According to HSE12s, the (11-20) surface of InSnBi (space group P3m1) (5.1 Å film) (remark: doubtful: it includes the strain energy of another functional's geometry) has a surface energy per unit area of 0.29 J/m2.

At the BEEF-vdW level, the (10-10) surface of ScIrSn (space group P-62m) (6.5 Å film) (remark: doubtful: it includes the strain energy of another functional's geometry) shows a surface energy per unit area of 1.46 J/m2.

At the rSCAN level, the (101) surface of Ga₄Rh (space group P4̄2₁c, No. 114) (7.9 Å film) (remark: doubtful: it includes the strain energy of another functional's geometry) shows a surface energy per unit area of 0.47 J/m2.

At the r2SCAN meta-GGA level, the (110) surface of MgTiZn₂ (space group Fm3̄m, No. 225) (6.7 Å film) shows a surface energy per unit area of 1.33 J/m2.

At the r2SCAN meta-GGA level, the (100) surface of BaZnAl3 (space group I-4m2) (11.2 Å film) shows a surface energy per unit area of 0.86 J/m2.

According to PET-OMat-S (machine-learned potential), the (110) surface of TiTaMo2 (space group P4mm) (6.7 Å film) has a surface energy per unit area of 2.36 J/m2.

At the WC level, the (101̄0) surface of Ge₂Ru₃Sc₃Si (space group P6̄2m, No. 189) (12.0 Å film) (remark: doubtful: it includes the strain energy of another functional's geometry) shows a surface energy per unit area of 2.19 J/m2.

According to r2SCAN+rVV10+SOC, the (101̄0) surface of I₃K₂Rb (space group P3̄m1, No. 164) (13.1 Å film) (remark: doubtful: it includes the strain energy of another functional's geometry) has a surface energy per unit area of 0.35 J/m2.